Crystal & Symmetry & System & Functional & Surface energy [J/m²] \\
\hline
MgCu$_5$(100) surface & C2/m, No. 12 & slab thickness = 11.6 Å & PET-MAD-S 1.6 (machine-learned potential) & 1.83 \\